formula & space group & system & theory & remark & substitution energy E$_{sub}$ [eV] \\
\hline
zinc-blende Si$_{0.5}$Ge$_{0.5}$ & - & point defect Se$_{\mathrm{Ge}}$, 1 of 27 replaced & r2SCAN+SOC & doubtful: it includes the strain energy of another functional's geometry & 1.52 \\
Ir$_3$Sc$_5$ & No. 2 & point defect Hf$_{\mathrm{Sc}}$ (site 2 of 3), 1 of 20 replaced & PET-OMAD-S (machine-learned potential) & - & 0.14 \\
SbSeCl & - & point defect I$_{\mathrm{Cl}}$ in a sheet, 1 of 12 replaced & r2SCAN+D3(BJ) & - & 0.47 \\
LaZnSn & P63/mmc & Hf substituting for La (site 1 of 2), 1 in 12 & r2SCAN & - & 2.76 \\
In2Ga4P5As & P3m1 & Si substituting for Ga (site 2 of 4), 1 in 16 & vdW-DF3-opt1 & doubtful: it includes the strain energy of another functional's geometry & 1.18 \\
Ni$_4$PdSc & No. 216 & point defect Y$_{\mathrm{Sc}}$, 1 of 4 replaced & LDA & doubtful: it includes the strain energy of another functional's geometry & 0.39 \\
VAg$_3$Te$_4$ & No. 215 & point defect Se$_{\mathrm{Te}}$, 1 of 16 replaced & PET-MAD-S 1.6+D3(BJ) (machine-learned potential) & - & -0.43 \\
6R-TaS$_2$ & - & point defect Te$_{\mathrm{S}}$ (site 1 of 4), 1 of 16 replaced & r2SCAN+D3(BJ) & doubtful: the cells may differ in a second way, such as a distortion that only some of them made, so their differences needn't come from the stated change & 1.38 \\
CrB-type WB & - & point defect Ti$_{\mathrm{W}}$, 1 of 14 replaced & r2SCAN+SOC & doubtful: it includes the strain energy of another functional's geometry & -2.23 \\
Re3SnS4Te4 & R3m & As substituting for S (next to 3 Re), 1 in 16 & r2SCAN+D3(BJ) & doubtful: it includes the strain energy of another functional's geometry & 1.06 \\
LaScGa2 & P4/mmm & Ba substituting for La, 1 in 8 & r2SCAN & - & 0.93 \\
6R-TaSe$_2$ & - & point defect Mn$_{\mathrm{Ta}}$ (site 2 of 2), 1 of 8 replaced & rVV10 & - & 1.17 \\
2H-GaAs & - & point defect Rh$_{\mathrm{Ga}}$, 1 of 24 replaced & r2SCAN+D3(BJ)-ATM & - & 1.89 \\
Mn$_4$MoTi & No. 216 & point defect Sc$_{\mathrm{Ti}}$, 1 of 4 replaced & HSE06 & - & 0.72 \\
AlSc$_6$N$_7$ & No. 148 & point defect O$_{\mathrm{N}}$ (next to 6 Sc), 1 of 14 replaced & PBEsol & doubtful & -3.10 \\
PtSn$_2$Zr$_2$S$_{10}$ & No. 164 & point defect Sc$_{\mathrm{Zr}}$, 1 of 6 replaced & r2SCAN+D3(BJ) & - & 0.55 \\
Sc3CoAl5 & Amm2 & Ir substituting for Co, 1 in 4 & optPBE-vdW & - & -1.26 \\
ordered Sn$_{0.125}$Ge$_{0.4375}$Si$_{0.4375}$ & No. 6 & point defect Al$_{\mathrm{Sn}}$ (next to 3 Ge and 1 Si), 1 of 4 replaced & BEEF-vdW & - & -0.22 \\
In$_6$NP$_4$As & No. 156 & point defect Sn$_{\mathrm{In}}$ (site 2 of 6), 1 of 18 replaced & optB86b-vdW & doubtful: it includes the strain energy of another functional's geometry & 0.52 \\
RbF$_2$ & No. 139 & point defect Sr$_{\mathrm{Rb}}$, 1 of 8 replaced & r2SCAN & - & -6.35 \\
VNiO$_4$ & No. 74 & point defect Ti$_{\mathrm{V}}$, 1 of 6 replaced & optPBE-vdW & doubtful: it includes the strain energy of another functional's geometry & -0.82 \\
Sr3Mg2Cu2As4 & P-3m1 & Sc substituting for Mg, 1 in 8 & LDA & doubtful: it includes the strain energy of another functional's geometry & -0.14 \\
KLi2SbSe4 & I-42m & Bi substituting for Se, 1 in 16 & PBEsol & - & 1.38 \\
Ge & No. 96 & point defect Be$_{\mathrm{Ge}}$ (site 2 of 2), 1 of 24 replaced & r2SCAN & doubtful: it includes the strain energy of another functional's geometry & 2.02 \\